* (BrCl)2(BrF3) (#1), gap: HSE06: the Bethe-Salpeter equation (on r²SCAN's bands) binding energy of the lowest singlet exciton by the Bethe-Salpeter equation 1.766 eV, height of the first bright exciton above the lowest singlet 334 meV, separation of the lowest singlet from the first that isn't dark 0.000 meV, total oscillator strength of the first bright exciton 0.23 per nm³, best-polarised oscillator strength of the first bright exciton 0.7 per nm³, height of the lowest singlet exciton above the lowest triplet 740.9 meV
* elpasolite Cs2NaScBr6 (#225): r²SCAN+rVV10 net moment 0.00 μB per atom
* PdCuSn2 (P-3m1): r²SCAN volume 19.3 Å³ per atom
* Ta3O6N (#9): r²SCAN energy of formation -2.76 eV per atom
* Cs3Mn2GeCl9 (R3m): r²SCAN+rVV10 theoretical band gap 3.03 eV
* Ba4Sb6Te9S4 (#12): r²SCAN volume 36.5 Å³ per atom
* Ca4Ga2As2S3 (#160): r²SCAN net moment 0.00 μB per atom
* MgRhAl (#129): r²SCAN+rVV10 volume 15.5 Å³ per atom